gadolinium(III) oxide (Gd2O3) (Ia-3, cubic), Cd substitutional on Gd (Cd(Gd)) (site 2 of 2), 1 out of 16 / DFT-PBEsol / ΔE_sub 7.7 eV
Cs3H2F (I4/mmm, tetragonal), (100) facet, 4.3 Å thick film / HSEsol (remark: doubtful: it includes the strain energy of another functional's geometry) / surface energy 0.2 J/m2
Ga2Y4O (P21/m, monoclinic) / DFT-r2SCAN / average DOS within approximately ±0.4 eV of the Fermi level 0.506 states/eV per atom
Pt2S2SeTe (P2/m), neutral Pt vacancy (next to 4 S and 2 Se), 24-atom cell, from the pure elements / r²SCAN-L (remark: doubtful: it includes the strain energy of another functional's geometry) / defect formation enthalpy ΔH_f 2.8 eV
chalcopyrite magnesium silicon diphosphide, Ge substitutional on P (Ge(P)), 1 out of 20 / DFT-r2SCAN / total magnetization of the cell 1 μ_B / largest atomic spin magnetic moment 0.251 μ_B
CrTaN (P31m, trigonal), (10-10) facet, 17.5 Å thick film / DFT-HSE06 (remark: doubtful: a missing or small moment may come from starting with too little spin, or none) / average DOS within approximately ±0.2 eV of the Fermi level 0.462 states/eV per atom
Pd5Ir (P-6m2, hexagonal) / PET-MAD-S 1.6 (machine-learned potential) / atomic volume 15 Å³/atom
Cd3AsI3 (Pm, monoclinic), neutral He at an interstitial site (He(i)), 28-atom cell, chemical potentials of the pure elements / MACE-MPA-0 (machine-learned potential) / defect formation enthalpy ΔH_f 0.0 eV
Al4GaN3As2 (P1) / DFT (LDA) (remark: doubtful: it includes the strain energy of another functional's geometry) / formation energy per atom -0.9 eV/atom
zinc-blende beryllium telluride / MACE-MPA-0 (machine-learned potential) / atomic volume 23 Å³/atom
SrAs2Se3S (P1, triclinic) / DFT-r2SCAN / atomic volume 29 Å³/atom
TiFe3Al2 (P4/mmm), neutral Al-on-Ti antisite, 24-atom cell, from the pure elements / DFT-r2SCAN (remark: doubtful: it includes the strain energy of another functional's geometry) / defect formation enthalpy ΔH_f 0.2 eV